DFT results

[r²SCAN] Ta substituting for Ni at the Σ3 (112)[1-10] symmetric tilt grain boundary in CsCl-type NiAl, one solute atom per 0.80 nm² (remark: not checked against measurements): segregation energy from a substitutional site in bulk NiAl (negative if bound) (most stable site) = -0.95 eV
[r²SCAN] Si replacing Al at the coincidence heterointerface of NiAl(110) and the Ta-terminated (0001) face of WC-prototype TaN, on the most loosely packed Al site, 1.51 nm²/solute, 13:20 matched surface cells, rotated 16.1°, TaN strained by 1.5%/-0.6% (remark: not checked against measurements; an idealized interface, with no sites tried inside the TaN): segregation energy from a substitutional site in bulk NiAl (negative if bound) = -0.27 eV
[r²SCAN] S substitution for Ni at the coincidence-lattice interface between NiAl(110) and O-terminated α-quartz SiO2(0001), substitutional solute on the Ni sublattice at 0.3 Å from the interfacial plane, 1.74 nm² per solute, 15:8 supercell matching, rotation 30°, in-plane strain in SiO2 of 2.9% and 0.8% (remark: not checked against measurements; an idealized interface, with no sites tried inside the SiO2; the partner has distorted; the solute relaxes over 1 Å off that site): segregation energy from a substitutional site in bulk NiAl (negative if bound) = -3.13 eV
[r²SCAN] Si substituting for Al at the coincidence interface of NiAl(110) with bcc Ta(110), one impurity atom per 0.70 nm², near-coincidence match of 2:3 surface cells, in-plane rotation 0°, misfit accommodated by straining the tantalum 0.1% and 0.1% (remark: not checked against measurements; an idealized interface, with no sites tried inside the Ta): segregation energy from a substitutional site in bulk NiAl (negative if bound) (most stable site) = -0.33 eV